Calculations on YbMg2SbBi (P3m1) with PW91 (remark: doubtful: it includes the strain energy of another functional's geometry) yield a heat of formation of -0.59 eV/atom.

With PET-OMat-S+D3(BJ) (machine-learned potential), we obtain for Ga$_{3}$Se$_{2}$S (Cm, No. 8) a heat of formation of -0.61 eV/atom.

With PBE, we obtain for Si5GeN8 (R-3m) (remark: doubtful) a heat of formation of -0.74 eV/atom.

With PET-MAD-S 1.6 (machine-learned potential), we obtain for indium gold antimonide (InAuSb$_{2}$) (R3m, No. 160) a heat of formation of 0.03 eV/atom.